| Compound | Symmetry | Case | Theory | Remark | Energy of substitution [eV] |
|---|---|---|---|---|---|
| RuPd₇ | Fm3̄m | Mn substitutional on Ru, 1 of 4 replaced | MACE-MPA-0 (machine-learned potential) | - | -1.67 |
| MgAl₂O₄ | I4₁/amd | Au substitutional on Al, 1 of 8 replaced | revTPSS | doubtful: it includes the strain energy of another functional's geometry | 9.55 |